We ran r2SCAN meta-GGA on LaVO4 [I41/a] and found that its lattice constant a is 5.203 Å, its lattice constant c is 11.93 Å, its density is 5.221 g/cm³ and its mean distance to the nearest neighbour is 1.855 Å.
When CrGeV6 [Pm-3] (pressure: 6 GPa) is calculated with r2SCAN meta-GGA, the lattice constant a is 4.664 Å, the density is 7.041 g/cm³, the mean distance to the nearest neighbour is 2.346 Å, the shortest distance from Cr to its first shell of neighbours is 2.591 Å, the longest distance from Cr to its first shell of neighbours is 2.591 Å and the change in volume is -2.716 %.
When RhPt8 [I4/mmm] (+0.75% uniaxial strain along [001]) is calculated with r2SCAN meta-GGA, the lattice constant a is 8.307 Å, the lattice constant c is 3.949 Å, the density is 20.27 g/cm³, the mean distance to the nearest neighbour is 2.750 Å, the shortest distance from Pt to its first shell of neighbours is 2.745 Å and the longest distance from Pt to its first shell of neighbours is 2.805 Å.
We ran HSE06 hybrid DFT on In4P4SeZn [R3m] (+2.4% isotropic strain within the (0001) plane) and found that its lattice constant a is 4.253 Å, its lattice constant c is 50.04 Å, its density is 4.623 g/cm³, its mean distance to the nearest neighbour is 2.531 Å, its shortest distance from Zn to its first shell of neighbours is 2.337 Å and its longest distance from Zn to its first shell of neighbours is 2.594 Å.
We ran r2SCAN meta-GGA on C2Ge2Si3Ta [P-4m2] and found that its lattice constant a is 3.063 Å, its lattice constant c is 12.45 Å, its density is 6.179 g/cm³ and its mean distance to the nearest neighbour is 2.109 Å.
We ran r2SCAN meta-GGA on Pd2CuGa [P4/mmm] (+1.6% biaxial strain in the (001) plane) and found that its lattice constant a is 4.047 Å, its lattice constant c is 3.388 Å, its density is 10.36 g/cm³, its mean distance to the nearest neighbour is 2.639 Å, its shortest distance from Pd to its first shell of neighbours is 2.639 Å and its longest distance from Pd to its first shell of neighbours is 2.862 Å.
When PtSe5SF2 [P1] is calculated with r2SCAN+rVV10 (remark: doubtful: two programs disagree under rev-vdW-DF2), the lattice constant a is 4.289 Å.
We ran r2SCAN meta-GGA on Bi2FeO6Ti [R-3] (-1.5% isotropic strain within the (0001) plane) and found that its lattice constant a is 5.648 Å, its lattice constant c is 13.25 Å, its density is 8.409 g/cm³, its mean distance to the nearest neighbour is 2.056 Å, its shortest distance from Fe to its first shell of neighbours is 2.099 Å and its longest distance from Fe to its first shell of neighbours is 2.100 Å.